1. La$_{2}$FeSn (No. 160): HSE06 hybrid DFT (remark: not the ground state; doubtful: it relaxed to a cell whose proportions differ from the given one's by over 8%) wavenumber of the lowest-lying optical phonon at the Brillouin zone centre (negative if imaginary) 66.82 cm⁻¹